Calculated properties

a free-standing (110) film of 8 cation layers cut from monoclinic (P21/c) Hf0.5Zr0.5O2, Hf and Zr in alternate planes, with 4 H2O taken up on each face per 38 Å² cell
functional: r²SCAN+rVV10
remark: the same calculation in HSE06 missed its lab check; some molecules are loosely bound and turn easily; sensitive to the arrangement of H; the k-mesh can miss a band edge
ionisation energy (from the bulk band edge, face with the higher vacuum level): 6.79 eV
ionisation energy (from the bulk band edge, face with the lower vacuum level): 6.67 eV

unsupported (111) nanosheet comprising 5 cationic layers of orthorhombic Pca21-ZrO$_{2}$, polar axis along c, 1 H$_{2}$O adsorbed on each surface per 46 Å² cell
functional: one-shot HSE06 on r²SCAN+rVV10 orbitals and geometries
remark: this method missed its lab check; it may have no barrier to the lower form; sensitive to the arrangement of H; only metastable; the k-mesh can miss a band edge
ionisation energy (from the bulk band edge, polarization's positive face): 7.20 eV
ionisation energy (from the bulk band edge, polarization's negative face): 8.75 eV

unsupported (011) nanosheet comprising 6 cationic layers of orthorhombic Pca21-HfO$_{2}$, polar axis: c, adsorbates: none
functional: HSE06 on r²SCAN+rVV10 geometries
remark: this method missed its lab check; it may have no barrier to the lower form; only metastable; the k-mesh can miss a band edge
ionisation energy (from the bulk band edge, polarization's positive face): 6.69 eV
ionisation energy (from the bulk band edge, polarization's negative face): 8.09 eV